* MgO (Fm-3m), Co on Mg's site, neutral, 3 unpaired electrons, 1e20 defects/cm³: HSE06 (partly with r²SCAN force constants) + T-matrix and Boltzmann transport (remark: the same calculation in r2SCAN missed its lab check; leaves out scattering by the defect's spin or reorientation) lattice contribution to thermal conductivity at 300 K including boundary scattering with Lb = 20 nm 18.0 W m⁻¹ K⁻¹, lattice contribution to thermal conductivity at 300 K including boundary scattering with Lb = 100 nm 28.2 W m⁻¹ K⁻¹, lattice contribution to thermal conductivity at 300 K including boundary scattering with Lb = 1000 nm 37.5 W m⁻¹ K⁻¹
* bromellite (BeO), substitutional Hf impurity at the Be site (Hf_Be), charge state +2, free-carrier scattering neglected, defect concentration 1 × 10²⁰ cm⁻³, directionally averaged: PBEsol (partly with r²SCAN force constants) + T-matrix and Boltzmann transport (remark: the same calculation in r2SCAN missed its lab check on dopants that give free carriers; rough, as a distortion around the defect is nearly unstable) phonon thermal conductivity at 300 K with the defect's mass mismatch but unchanged force constants 182 W m⁻¹ K⁻¹
* bixbyite In₂O₃, substitutional C impurity at the O site (C_O), q = +4, C relaxed off-site to a vacancy–interstitial-like geometry, no electron–phonon scattering, defect density 1e20 cm⁻³: PBEsol (partly with r²SCAN force constants) + T-matrix and Boltzmann transport (remark: the same calculation in r2SCAN missed its lab check on dopants that give free carriers; the defect's scattering is probably a little low; the change in the bonds probably reaches beyond the atoms calculated; rough, as an atom is too loosely held to be harmonic) lattice thermal conductivity at 300 K with defect scattering from force-constant changes only 8.28 W m⁻¹ K⁻¹
* baddeleyite-type HfO₂, substitutional Na impurity at the Hf site (Na_Hf), q = -3, without scattering by free carriers, defect density 1e20 cm^-3, a < b < c setting: r²SCAN + T-matrix and Boltzmann transport (remark: this method missed its lab check on dopants that give free carriers; the defect's scattering is probably a little low; the host's anharmonic force constants fit less well than usual) lattice thermal conductivity along the a axis at 300 K 10.4 W m⁻¹ K⁻¹, lattice contribution to the thermal conductivity along [010] at 300 K 11.6 W m⁻¹ K⁻¹, κph (⊥ ab, T = 300 K) 8.98 W m⁻¹ K⁻¹
* diamond (C), vanadium at a substitutional site, 1E20 defects/cm3 of charge +1, V relaxes away from the ideal site, phonon scattering by carriers not included: PBEsol (partly with r²SCAN force constants) + T-matrix and Boltzmann transport (remark: the same calculation in r2SCAN missed its lab check on dopants that give free carriers; from a small supercell, whose images affect the defect strongly) phonon thermal conductivity at 300 K with the defect's mass mismatch but unchanged force constants 715 W m⁻¹ K⁻¹, lattice thermal conductivity at 300 K with defect scattering from force-constant changes only 855 W m⁻¹ K⁻¹
* β-Ga₂O₃ (C2/m, no. 12), substitutional Ge impurity at the Ga site (Ge_Ga), Ga lattice site with tetrahedral coordination, defect charge +1, mean over crystal directions, ignoring scattering by mobile carriers: HSE06 (partly with r²SCAN force constants) + T-matrix and Boltzmann transport (remark: the same calculation in r2SCAN missed its lab check on dopants that give free carriers; the defect's scattering is probably a little low) kL (300 K, defect conc. 1e17 cm⁻³) 16.2 W m⁻¹ K⁻¹, lattice component of the thermal conductivity at 300 K with 1 × 10¹⁸ defects per cm³ 16.2 W m⁻¹ K⁻¹, phonon thermal conductivity at 300 K and a defect density of 1 × 10¹⁹ cm⁻³ 16.2 W m⁻¹ K⁻¹, lattice heat conductivity for 1 × 10²⁰ defects per cubic centimetre at 300 K 15.8 W m⁻¹ K⁻¹, κ_lat(300 K) at a defect concentration of 1×10²¹ cm⁻³ 13.2 W m⁻¹ K⁻¹
* diamond cubic Si, O at a substitutional site (O_Si), 1×10²⁰ cm⁻³ neutral defects, oxygen relaxed off-site into a vacancy–interstitial-like configuration: r²SCAN + T-matrix and Boltzmann transport (remark: this method missed its lab check) lattice contribution to thermal conductivity at 300 K including boundary scattering with Lb = 20 nm 11.8 W m⁻¹ K⁻¹, lattice contribution to thermal conductivity at 300 K including boundary scattering with Lb = 100 nm 19.9 W m⁻¹ K⁻¹, lattice contribution to thermal conductivity at 300 K including boundary scattering with Lb = 1000 nm 27.3 W m⁻¹ K⁻¹
* 3C-SiC, substitutional Ca impurity at the C site (Ca_C), charge state +3, 1 unpaired electron, off-center Ca, free-carrier scattering neglected: r²SCAN + T-matrix and Boltzmann transport (remark: this method missed its lab check on dopants that give free carriers; the defect's scattering is probably a little low; leaves out scattering by the defect's spin or reorientation; may not be converged in the phonon mesh) kL (300 K, defect conc. 1e17 cm⁻³) 502 W m⁻¹ K⁻¹, lattice component of the thermal conductivity at 300 K with 1 × 10¹⁸ defects per cm³ 480 W m⁻¹ K⁻¹, phonon thermal conductivity at 300 K and a defect density of 1 × 10¹⁹ cm⁻³ 371 W m⁻¹ K⁻¹, lattice heat conductivity for 1 × 10²⁰ defects per cubic centimetre at 300 K 182 W m⁻¹ K⁻¹
* wurtzite AlN (P63mc), interstitial C, charge -2, no free-carrier scattering, averaged over directions: PBEsol (partly with r²SCAN force constants) + T-matrix and Boltzmann transport (remark: the same calculation in r2SCAN missed its lab check on dopants that give free carriers; the defect's scattering is probably a little low; from a small supercell, whose images affect the defect strongly) kL (300 K, defect conc. 1e17 cm⁻³) 312 W m⁻¹ K⁻¹, lattice component of the thermal conductivity at 300 K with 1 × 10¹⁸ defects per cm³ 305 W m⁻¹ K⁻¹, phonon thermal conductivity at 300 K and a defect density of 1 × 10¹⁹ cm⁻³ 253 W m⁻¹ K⁻¹, lattice heat conductivity for 1 × 10²⁰ defects per cubic centimetre at 300 K 125 W m⁻¹ K⁻¹, κ_lat(300 K) at a defect concentration of 1×10²¹ cm⁻³ 39.2 W m⁻¹ K⁻¹
* β-Si3N4 (P63/m), As on N's site, 6h N site, neutral, As relaxed off the site, averaged over directions: r²SCAN + T-matrix and Boltzmann transport (remark: this method missed its lab check; may not be converged in the phonon mesh; this method makes the pure crystal's conductivity far too high) kL (300 K, defect conc. 1e17 cm⁻³) 204 W m⁻¹ K⁻¹, lattice component of the thermal conductivity at 300 K with 1 × 10¹⁸ defects per cm³ 197 W m⁻¹ K⁻¹, phonon thermal conductivity at 300 K and a defect density of 1 × 10¹⁹ cm⁻³ 156 W m⁻¹ K⁻¹, lattice heat conductivity for 1 × 10²⁰ defects per cubic centimetre at 300 K 73.6 W m⁻¹ K⁻¹
* rutile SnO₂ (P4₂/mnm, no. 136), substitutional W impurity at the Sn site (W_Sn), charge state +2, free-carrier scattering neglected, directionally averaged: PBEsol (partly with r²SCAN force constants) + T-matrix and Boltzmann transport (remark: the same calculation in r2SCAN missed its lab check on dopants that give free carriers; the defect's scattering is probably a little low; the change in the bonds probably reaches beyond the atoms calculated) kL (300 K, defect conc. 1e17 cm⁻³) 38.3 W m⁻¹ K⁻¹, lattice component of the thermal conductivity at 300 K with 1 × 10¹⁸ defects per cm³ 38.1 W m⁻¹ K⁻¹, phonon thermal conductivity at 300 K and a defect density of 1 × 10¹⁹ cm⁻³ 36.3 W m⁻¹ K⁻¹, lattice heat conductivity for 1 × 10²⁰ defects per cubic centimetre at 300 K 26.9 W m⁻¹ K⁻¹, κ_lat(300 K) at a defect concentration of 1×10²¹ cm⁻³ 12.4 W m⁻¹ K⁻¹
* ZnInGaO₄ (R3m, no. 160), substitutional Cr impurity at the Ga site (Cr_Ga), ordered cell, q = +1, 2 unpaired spins, no phonon-electron scattering, n_def = 1e20 cm⁻³, isotropic average: PBEsol (partly with r²SCAN force constants) + T-matrix and Boltzmann transport (remark: the same calculation in r2SCAN missed its lab check on dopants that give free carriers; the defect's scattering is probably a little low; leaves out scattering by the defect's spin or reorientation; the real, disordered material conducts heat much less well) lattice thermal conductivity at 300 K with defect scattering from force-constant changes only 22.3 W m⁻¹ K⁻¹